With PBE, we obtain for In2Al3Ga3N2As6 (space group C2, monoclinic) a mean nearest-neighbour (NN) separation for gallium of 2.151 angstrom and a mean nearest-neighbour (NN) separation for aluminum of 2.075 angstrom.

With rVV10, we obtain for Al5GaAs3I3 (space group Cm, monoclinic) a mean nearest-neighbour (NN) separation for gallium of 2.534 angstrom and a mean nearest-neighbour (NN) separation for aluminum of 2.524 angstrom.

Calculations on AlGaB10N10As2 (space group P1, triclinic) with r2SCAN+D3(BJ) yield a mean nearest-neighbour (NN) separation for gallium of 1.936 angstrom.